Calculations on tetragonal PbNi<sub>3</sub> in I4/mmm, tetragonal with PBEsol yield a density of electronic states g(E) within roughly 0.4 eV on either side of the Fermi level of 0.988 states/eV per atom and a largest normal-mode wavenumber at the simulation cell's Brillouin-zone center of 245.7 cm-1.
Calculations on tetragonal Ta<sub>8</sub>Si<sub>3</sub>C in P422, tetragonal with PBEsol yield a density of electronic states g(E) within roughly 0.4 eV on either side of the Fermi level of 0.524 states/eV per atom.